Computed values

[ωB97M-V/SMD//B3LYP-D4] aqueous cleavage of the Sn-O bond of Sn(CH3)(OH)2-OSn(OH)2CH3 (a cluster model of a tin-oxo resist) by Cl⁻, 3 extra explicit H2O, [etchant] = 1 M, incoming ligand coordinates to the metal first (remark: this method missed its lab check; includes the metal's uptake of water; the metal may hold too few waters; forms with a further bridge, which can be much lower, were left out): ΔEel(separated reactants → reactant complex) = -78.3 kJ/mol, electronic energy of TS2 (Sn-O bond cleavage) relative to the separated reactants = -65.8 kJ/mol
[r2SCAN+rVV10] bare (1-102) surface of α-Al₂O₃, Cl atom (bonded to Al of the surface) of reacted SiMe3Cl (split into C3H9Si (on O) and Cl (on Al)), θ = 0.82 nm⁻² (remark: other products may be lower): Cl–Al bond length to the surface = 2.20 Å, z − z(top heavy atom of the adsorbate-free surface) = 2.0 Å
[r2SCAN meta-GGA] near-interface O vacancy complexed with 2 H atoms for SiO₂ on the polar faces of GaN, a-SiO₂/GaN(000-1) N-face, interface 2, 1.4 Å into the a-SiO₂ (remark: one site in one model; this method missed its lab check): Si–H interatomic distance, q = +2 = 1.475 Å, harmonic-approximation Si-H stretch wavenumber ν̃ at q = +2 = 2264 cm^-1, anharmonically corrected Si-H stretching frequency, q = +2 = 2199 cm^-1, harmonic Si-D stretch wavenumber at charge state +2 = 1629 cm^-1, Si-D local vibrational mode (LVM) frequency with anharmonic correction, charge state +2 = 1595 cm^-1
[r2SCAN meta-GGA] amorphous Ga-Zn oxide (Ga:Zn = 1:1), O atom (bonded to 1 Ga and 3 Zn; 3.87 Å from the defect) at an O vacancy holding one H (charge +1; as H on metal; the missing O was bonded to 2 Ga and 1 Zn; nearest metals Ga at 1.5 Å, Ga at 2.1 Å, Zn at 2.3 Å, Ga at 3.3 Å and Ga at 3.4 Å) (remark: such values missed their lab check; a learned potential made the glass; the sign means little, as η is near 1): C_Q(¹⁷O) = -2.77 MHz, EFG asymmetry parameter η = 0.99
[r2SCAN+rVV10 with HSE06 band edges] zinc-blende InSb [F-43m], Au on In's site, in the growth that favours it most, with chemical potentials relative to the elements of -0.14 eV for Au and -0.4 eV for In (remark: an unsure finite-size correction; not checked against measurements): charge-state 0 formation energy (EF at the VB maximum) = 1.48 eV, charge-state -1 formation energy (EF at the VB maximum) = 1.64 eV, charge-state -2 formation energy (EF at the VB maximum) = 2.00 eV, defect formation energy at mid-gap = 1.46 eV
[one-shot HSE06 on r2SCAN+rVV10 orbitals and geometries] substrate-free Hf₀.₅Zr₀.₅O₂ film with a thickness of 8 cation layers, cut parallel to the (011) plane of the polar Pca21 crystal, polar along c, Hf and Zr ordered in alternate layers, after adsorption of 3 HF on each face of the 37 Å² cell (remark: not checked against measurements; the bare film is only metastable; sensitive to the arrangement of H): ionisation energy change ΔIE from the bare film (bulk band-edge reference, two-face average) = 1.41 eV
[PBEsol on HSE06 geometries] C-type yttrium oxide, pair made of interstitial hydrogen and interstitial hydrogen (Hᵢ–Hᵢ), charge +1, spin 1/2, about C1 symmetry, nucleus: O with 4 Y at 2.26 to 2.33 Å and 1 H at 2.40 Å, 2.4 Å from the atom with the most spin (remark: this charge is never the stable one): ¹⁷O A_iso = -13.2 MHz, anisotropic part b of the ¹⁷O hyperfine interaction (A∥ = a_iso + 2b) = -12.2 MHz, ¹⁷O NQCC = -1.30 MHz, spin density integrated over the atom's Voronoi cell = 0.077 electrons
[r2SCAN meta-GGA] InP [F-43m], ordered alloy with N on 1 of 8 P sites, neutral In8P7N cell of symmetry F-43m, in shear on (111) along [11-2], other stresses relaxed: τ_true at shear strain γ = 21% = 3.61 GPa, τ_true at shear strain γ = 24.5% = 3.89 GPa, τ_true at shear strain γ = 28% = 4.12 GPa, τ_true at shear strain γ = 31.5% = 4.27 GPa, τ_true at shear strain γ = 33.2% = 4.23 GPa, τ_true at shear strain γ = 35% = 4.05 GPa
[r2SCAN+rVV10//rev-vdW-DF2] reaction SiH2I2* → SiH2I* + I* on Ni-terminated δ-Ni2Si(100) (axes b < a < c) precovered with 5.7 I per nm², supercell area of 1.05 nm² (remark: not checked against measurements; an adsorbed state may be short-lived): reaction energy at infinite separation of the adsorbed species = -0.58 eV
[r2SCAN+rVV10] amorphous SiO₂ surface with an OH density of 4.1 nm⁻², reaction O-H* + O-SiH2Me* → (O)2SiHMe* + H2 (later ligand exchange; following O-H* + SiH3Me → O-SiH2Me* + H2; the grafted Si is bonded to one O of the surface), 1.45 nm² supercell (remark: one patch of a glass that a learned potential made): lower bound on ν‡ (imaginary mode, absolute value) = 963 cm^-1
[r2SCAN on HSE06 geometries] monoclinic zirconia [P2₁/c, no. 14], chromium atom occupying a zirconium lattice site (Cr_Zr), charge 0, spin 1, about C1 symmetry, nucleus: O with 1 Cr at 1.79 Å and 2 Zr at 2.25 to 2.27 Å, 1.79 Å from the atom with the most spin (remark: in a test radical the isotropic part was over 25% off the all-electron value): ¹⁷O A_iso = 5.38 MHz, anisotropic part b of the ¹⁷O hyperfine interaction (A∥ = a_iso + 2b) = -7.11 MHz
[PW6B95-D3(BJ)//ωB97X-D3(BJ)] the gas-phase ligand exchange Rh(CH2CHCH2)3 + TiCl4 → Rh(CH2CHCH2)2Cl + Ti(CH2CHCH2)Cl3 (remark: not checked against measurements; part of the path wasn't followed, so the barrier may be higher; a lower saddle may exist): singlet TS enthalpy at 298 K with respect to the isolated reactants (step 2 of 2) = 50.6 kJ/mol
[HSE06 on r2SCAN geometries] non-crystalline In–Ga–Zn oxide with [In]:[Ga]:[Zn] = 3:1:1, Zn atom (bonded to 5 O at 1.95 to 2.34 Å), quenched structure 6, no defects (remark: such values missed their lab check; a learned potential made the glass): nuclear quadrupole coupling constant C_Q of ⁶⁷Zn = 22.0 MHz
[r2SCAN with HSE06 band edges] calcium fluoride [Fm-3m, no. 225], rhodium atom occupying a calcium lattice site (Rh_Ca) (remark: a further charge may be stable; a charge may not be stable): lowest stable charge state = -5 e
[HSE06 hybrid DFT] Mg3CdTe4 [P-43m], Ca on Cd's site, an ordered alloy: sole stable charge state = 0.00 e
[detailed balance with unit sticking on RPBE//rev-vdW-DF2] CH₃NC(CH₃)NCH₂ surface species on a Ni₂Al₃(10-11) slab with aluminum termination (remark: the same calculation in rev-vdW-DF2 missed its lab check on binding energies): log10 k_des(200 °C) in s⁻¹ = -10.8, log10 k_des(300 °C) in s⁻¹ = -5.6, log10 k_des(400 °C) in s⁻¹ = -1.9